First-principles data

When antipolar orthorhombic Pbca Hf0.5Zr0.5O2 with a barium cation fraction of 3.12% and a compensating oxygen-vacancy concentration of 1.56% of O sites (lattice-matched to the polar phase's (111) plane under -3% biaxial strain, own minimum-energy orientation, cation disorder from a single Zr16Hf15BaO63 SQS) is calculated with r2SCAN+rVV10, the mean Ba charge state from Bader partitioning, positive for electron loss is 1.52 e, the mean Hf charge state from Bader partitioning, positive for electron loss is 2.72 e, the mean Zr charge state from Bader partitioning, positive for electron loss is 2.68 e and the mean O charge state from Bader partitioning, positive for electron loss is -1.35 e.